NbPd4In (C2/m, No. 12) / DFT-r2SCAN / occupation n_4d per Nb atom: 4.0 / DOS-weighted average of E − EF over occupied Nb 4d states: -2.62 eV / occupation n_4d per Pd atom: 9.3 / DOS-weighted average of E − EF over occupied Pd 4d states: -3.14 eV / occupation n_5s per In atom: 1.0 / DOS-weighted average of E − EF over occupied In 5s states: -6.58 eV